First-principles data

| formula | system | method | remark | result |
|---|---|---|---|---|
| 2H-MoS2 (P63/mmc) with I on 6.25% of the S sites (2.3×10²¹ cm⁻³) | bulk layered crystal, periodic array of neutral dopants, at the undoped r2SCAN+rVV10 lattice, no spin-orbit coupling | r²SCAN on r²SCAN+rVV10 geometries | not checked against measurements; its carriers are neither clearly free nor bound | dopant scattering potential for electrons (rms matrix element times cell volume, between states 1.14 Å⁻¹ apart and 0.02 eV from the band edge) 44 eV Å³ |
| BAs (F-43m) at 6.25% S occupancy of the As site (2.3×10²¹ S atoms per cm³) | neutral dopants arranged periodically, fixed undoped r2SCAN cell, without spin-orbit interaction | TASK on r²SCAN geometries | not checked against measurements | dopant scattering potential for electrons (rms matrix element times cell volume, between states 1.31 Å⁻¹ apart and 0.22 eV from the band edge) 12 eV Å³ |
| heavily Hf-doped In2O3 (Ia-3) with 1.56% substitution on the In sublattice (4.8×10²⁰ cm⁻³) | periodically repeated neutral dopants, site with 6 O neighbors and point symmetry 2, r2SCAN lattice constants of the pristine host, no SOC | TASK on r²SCAN geometries | not checked against measurements; another form is close in energy, and other methods may prefer it | dopant scattering potential for electrons (rms matrix element times cell volume, between states 0.54 Å⁻¹ apart and 0.99 eV from the band edge) 48 eV Å³ |
| rutile GeO2:Ti (P42/mnm) with Ti_Ge on 4.17% of Ge sites, 1.5×10²¹ cm⁻³ | neutral dopants arranged periodically, fixed undoped r2SCAN cell, without spin-orbit interaction | LAK on r²SCAN geometries | not checked against measurements | dopant scattering potential for electrons (rms matrix element times cell volume, between states 0.73 Å⁻¹ apart and 1.54 eV from the band edge) 47 eV Å³ |
| Ge-doped InN (P63mc, 2.78% of In sites substituted, 8.9×10²⁰ cm⁻³) | neutral dopants arranged periodically, fixed undoped r2SCAN cell, without spin-orbit interaction | LAK on r²SCAN geometries | not checked against measurements | dopant scattering potential for electrons (rms matrix element times cell volume, between states 0.55 Å⁻¹ apart and 1.44 eV from the band edge) 38 eV Å³ |
| V-doped ZnO (P63mc, 1.39% of Zn sites substituted, 5.9×10²⁰ cm⁻³) | neutral dopants arranged periodically, fixed undoped r2SCAN cell, without spin-orbit interaction | r²SCAN | not checked against measurements | dopant scattering potential for electrons (rms matrix element times cell volume, between states 0.40 Å⁻¹ apart and 0.54 eV from the band edge) 9 eV Å³ |
| orthorhombic MgZnO2 (Pmc2₁) doped with Si at 3.12% of the Zn sites, i.e. 6.6×10²⁰ Si per cm³ | ordered alloy, periodic dopants in charge state q = 0, undoped lattice parameters from r2SCAN, w/o SOC | LAK on r²SCAN geometries | not checked against measurements | dopant scattering potential for electrons (rms matrix element times cell volume, between states 0.56 Å⁻¹ apart and 0.78 eV from the band edge) 110 eV Å³ |
| AlP (F-43m) with Te on 1.56% of the P sites (3.8×10²⁰ cm⁻³) | periodic array of neutral dopants, at the undoped r2SCAN lattice, no spin-orbit coupling | HSE06 on r²SCAN geometries | not checked against measurements | dopant scattering potential for electrons (rms matrix element times cell volume, between states 1.15 Å⁻¹ apart and 0.00 eV from the band edge) 120 eV Å³ |